First-principles data

| crystal | system | functional | remark | substitutional energy of Hf at the Si site (μ_Hf and μ_Si from the pure solids) [eV] |
|---|---|---|---|---|
| Hf in place of one Si atom 2.7 Å below the Si-terminated IrSi(011) surface | axes b < a < c | r2SCAN+rVV10 on rescaled rev-vdW-DF2 geometries | the same calculation in rev-vdW-DF2 missed its lab check on pure metals; a whole plane shifted sideways, so it may depend on the slab's size | -0.24 |